Computed values

Q: What does HSE06 hybrid DFT give for substitutional Mn on the Cu site in lautite (CuAsS) (1 in 8)?
A: The density of states within about 0.4 eV of the Fermi level is 0.084 states/eV per atom, the spin polarisation near the Fermi level is -2.46 %, the net spin moment of the cell is 4.846 μB and the largest spin moment on one atom is 4.370 μB.

Q: What does r2SCAN meta-GGA give for AuInSb [F-43m, no. 216]?
A: The density of states within about 0.4 eV of the Fermi level is 0.495 states/eV per atom.

Q: What does r2SCAN meta-GGA give for substitutional N on the S site in Pd3In2S2 [R-3m, no. 166] (1 in 8)?
A: The density of states within about 0.4 eV of the Fermi level is 0.395 states/eV per atom.

Q: What does SG4 give for substitutional Ag on the Ir site in MoIr2Al [P4/mmm, no. 123] (1 in 16)?
A: The density of states within about 0.4 eV of the Fermi level is 0.409 states/eV per atom.

Q: What does HSE06 hybrid DFT give for Co substituting for Ni in Hf2ZrNi [P4/mmm] (1 in 8)?
A: The density of states within about 0.4 eV of the Fermi level is 0.755 states/eV per atom.

Task: estimate the BLYP result for a neutral Nb vacancy in NbIrCo2 [P4/mmm] (32-atom cell).
Answer: density of states within about 0.4 eV of the Fermi level 1.117 states/eV per atom

Q: What does r2SCAN meta-GGA give for a neutral Y antisite on the Ba site (site 1 of 2) in Ba3YSb2O9 [P-3m1, no. 164] (30-atom cell) (remark: doubtful: the cell's symmetry or starting geometry may have kept it from a lower structure)?
A: The density of states within about 0.4 eV of the Fermi level is 0.074 states/eV per atom.

Task: estimate the DFT-LDA result for a neutral vanadium monovacancy in VW2Si6 [C222, no. 21] (36-atom cell).
Answer: density of states within about 0.4 eV of the Fermi level 0.300 states/eV per atom

Q: What does r2SCAN+SOC give for a neutral Te antisite on the Sn site (next to 6 Se) in AgSn2TeSe3 [R-3m, no. 166] (28-atom cell)?
A: The density of states within about 0.4 eV of the Fermi level is 0.396 states/eV per atom.

Q: What does r2SCAN meta-GGA give for a neutral Al antisite on the Ru site in RuPtZnAl [F-43m, no. 216] (32-atom cell)?
A: The density of states within about 0.4 eV of the Fermi level is 0.236 states/eV per atom.

Task: estimate the HSE06 hybrid DFT result for neutral interstitial In in PdIn6 [P4/mmm, no. 123] (28-atom cell).
Answer: density of states within about 0.4 eV of the Fermi level 0.394 states/eV per atom

Q: What does r2SCAN+SOC give for substitutional Sn on the Pb site in Ti6Pb2O [P-3m1, no. 164] (1 in 6)?
A: The density of states within about 0.4 eV of the Fermi level is 0.930 states/eV per atom.

Task: estimate the r2SCAN+D3(BJ)+SOC result for substitutional Zr on the Ta site in TaNbInC [P-6m2, no. 187] (1 in 8).
Answer: density of states within about 0.4 eV of the Fermi level 0.393 states/eV per atom

Task: estimate the BEEF-vdW result for Zn substituting for Mn in MnAu5Al [P4/mmm] (1 in 4).
Answer: density of states within about 0.4 eV of the Fermi level 0.362 states/eV per atom, spin polarisation near the Fermi level -6.29 %, net spin moment of the cell 4.349 μB and largest spin moment on one atom 4.174 μB

Task: estimate the DFT (PBEsol) result for Mn4GaAl3 [Pmmm].
Answer: density of states within about 0.4 eV of the Fermi level 0.574 states/eV per atom, spin polarisation near the Fermi level -38.70 % and largest spin moment on one atom 2.385 μB

Task: estimate the HSE06 hybrid DFT result for TaMoS2Te2 [Pm].
Answer: density of states within about 0.4 eV of the Fermi level 0.407 states/eV per atom

Q: What does r2SCAN meta-GGA give for ScPd5Al4 [P4/mmm, no. 123]?
A: The density of states within about 0.4 eV of the Fermi level is 0.410 states/eV per atom.

Task: estimate the AM05 result for a neutral Xe interstitial in PtRh2S4 [I41/amd] (28-atom cell).
Answer: density of states within about 0.4 eV of the Fermi level 0.424 states/eV per atom

Q: What does HSEsol give for Fe substituting for Ru in La2RuNi3Si4 [P-4m2] (1 in 4)?
A: The density of states within about 0.4 eV of the Fermi level is 0.336 states/eV per atom.

Q: What does r2SCAN+SOC give for neutral interstitial Pt in Sr2RhPt3Si4 [P-4m2, no. 115] (30-atom cell)?
A: The density of states within about 0.4 eV of the Fermi level is 0.428 states/eV per atom.

Q: What does rev-vdW-DF2 give for Hf3NbAl2C2 [P3m1, no. 156]?
A: The density of states within about 0.4 eV of the Fermi level is 0.343 states/eV per atom.

Q: What does DFT (PBEsol) give for a neutral Ge antisite on the Al site in YAlGe [I4/mmm, no. 139] (30-atom cell)?
A: The density of states within about 0.4 eV of the Fermi level is 0.419 states/eV per atom.

Task: estimate the DFT (PBEsol) result for Zn substituting for Ga in Sc3GaCN [P-3m1] (1 in 6).
Answer: density of states within about 0.4 eV of the Fermi level 0.592 states/eV per atom

Task: estimate the N12 result for a neutral Ge vacancy in Ti6GeSi2 [P31m] (54-atom cell).
Answer: density of states within about 0.4 eV of the Fermi level 0.866 states/eV per atom

Task: estimate the PBEsol+SOC result for Ba2SrFe2PbO9 [P-3m1, no. 164].
Answer: density of states within about 0.4 eV of the Fermi level 0.270 states/eV per atom, largest spin moment on one atom 3.048 μB and largest orbital moment on one atom, in size 0.016 μB

Task: estimate the optB88-vdW result for substitutional Ta (16-fold site) in niobium metal [P63/mmc, no. 194] (1 in 36).
Answer: density of states within about 0.4 eV of the Fermi level 0.883 states/eV per atom

Task: estimate the r2SCAN meta-GGA result for Zr3Mn8Ga [P3m1, no. 156].
Answer: density of states within about 0.4 eV of the Fermi level 0.910 states/eV per atom and spin polarisation near the Fermi level 9.29 %

Q: What does MGGAC give for VTe2 [P-6m2]?
A: The density of states within about 0.4 eV of the Fermi level is 0.378 states/eV per atom, the spin polarisation near the Fermi level is 66.11 % and the largest spin moment on one atom is 1.421 μB.

Task: estimate the HSE06 hybrid DFT result for Pd6Cu3AgSb2 [Cm, no. 8].
Answer: density of states within about 0.4 eV of the Fermi level 0.284 states/eV per atom

Q: What does DFT (PBEsol) give for substitutional Ca on the Mg site (site 1 of 2) in SrMg2Rh [R3m, no. 160] (1 in 16)?
A: The density of states within about 0.4 eV of the Fermi level is 0.505 states/eV per atom.

Task: estimate the vdW-DF-cx result for IrCoNi4Al6 [I4mm].
Answer: density of states within about 0.4 eV of the Fermi level 0.486 states/eV per atom

Q: What does DFT-LDA give for LiC12 [P6/mmm, no. 191]?
A: The density of states within about 0.4 eV of the Fermi level is 0.128 states/eV per atom.